[HSE06 on r2SCAN geometries] a-In-Ga-O (cation ratio In:Ga = 1:5), Ga atom (bonded to 5 O; 2.61 Å from the defect) at interstitial H (charge -1; as a hydroxyl; nearest metals Ga at 2.6 Å, Ga at 2.7 Å, Ga at 2.8 Å, Ga at 2.9 Å and Ga at 3.0 Å) (remark: such values missed their lab check; a learned potential made the glass; metals trap two of the electrons, and in HSE06 such forms are almost never as stable as charge +1; includes a lasting rearrangement of the glass): ⁷¹Ga C_Q = 12.5 MHz
[HSE06 on r2SCAN geometries] a-In-Ga-O (cation ratio In:Ga = 2:1), Ga atom (neighbours O at 1.80, 1.88 and 1.90 Å; H at 1.73 Å; nearest metal In at 3.21 Å; 1.73 Å from the defect) at an O vacancy holding one H (charge +1; as H on metal; the missing O was bonded to 2 In and 1 Ga; nearest metals Ga at 1.9 Å, In at 2.1 Å, In at 2.2 Å, In at 3.4 Å and In at 3.6 Å) (remark: such values missed their lab check; a learned potential made the glass): ⁷¹Ga C_Q = -23.7 MHz, η_Q = 0.74